DFT results

compound, case, functional, remark, result
"Ge-doped AlAs (F-43m, 6.8×10²⁰ cm⁻³, 3.12% of As sites substituted)", "periodic neutral impurities, r2SCAN lattice of the undoped host, spin-orbit coupling neglected", LAK on r²SCAN geometries, not checked against measurements, "Bloch character of the unfolded band at the Fermi energy 63 %; proportion of the band's wavefunction weight on Ge sites at E = E_F 19 %; site-projected band weight at the Fermi surface (replaced atom, before doping) 2.6 %"
C_N-doped cubic BN (F-43m) at 6.25% N-site occupancy (5.3×10^21 cm^-3), "periodic neutral impurities, r2SCAN lattice of the undoped host, spin-orbit coupling neglected", r2SCAN, not checked against measurements, "Bloch character of the unfolded band at the Fermi energy 65 %; proportion of the band's wavefunction weight on C sites at E = E_F 18 %; site-projected band weight at the Fermi surface (replaced atom, before doping) 5.2 %"
F-43m 3C-SiC with 1.56% Se occupancy of the C site (7.6×10²⁰ cm⁻³), "periodic neutral impurities, r2SCAN lattice of the undoped host, spin-orbit coupling neglected", LAK on r²SCAN geometries, not checked against measurements, "Bloch character of the unfolded band at the Fermi energy 70 %; proportion of the band's wavefunction weight on Se sites at E = E_F 3.2 %; site-projected band weight at the Fermi surface (replaced atom, before doping) 0.4 %"
"Mg-doped BAs (F-43m, 5.7×10²⁰ cm⁻³, 1.56% of B sites substituted)", "periodic neutral impurities, r2SCAN lattice of the undoped host, spin-orbit coupling neglected", HSE06 on r²SCAN geometries, not checked against measurements, "Bloch character of the unfolded band at the Fermi energy 61 %; proportion of the band's wavefunction weight on Mg sites at E = E_F 2.5 %; site-projected band weight at the Fermi surface (replaced atom, before doping) 0.7 %"
"Sb-doped CdTe (F-43m, 9.0×10²⁰ cm⁻³, 6.25% of Te sites substituted)", "ordered doping with neutral centers, lattice parameters constrained to undoped r2SCAN+rVV10 values, excluding spin-orbit coupling", r2SCAN, not checked against measurements, "Bloch character of the unfolded band at the Fermi energy 64 %; proportion of the band's wavefunction weight on Sb sites at E = E_F 22 %; site-projected band weight at the Fermi surface (replaced atom, before doping) 5.2 %"
"Ge-doped GaP (F-43m, 3.9×10²⁰ cm⁻³, 1.56% of P sites substituted)", "periodic neutral impurities, r2SCAN lattice of the undoped host, spin-orbit coupling neglected", r2SCAN, not checked against measurements, "Bloch character of the unfolded band at the Fermi energy 70 %; proportion of the band's wavefunction weight on Ge sites at E = E_F 9.9 %; site-projected band weight at the Fermi surface (replaced atom, before doping) 1.1 %"
AlAs (F-43m) with a substitutional cadmium concentration of 1.4×10²¹ cm⁻³ (6.25% of the aluminum sublattice), "periodic neutral impurities, r2SCAN lattice of the undoped host, spin-orbit coupling neglected", LAK on r²SCAN geometries, not checked against measurements, "Bloch character of the unfolded band at the Fermi energy 60 %; proportion of the band's wavefunction weight on Cd sites at E = E_F 8.7 %; site-projected band weight at the Fermi surface (replaced atom, before doping) 1.2 %"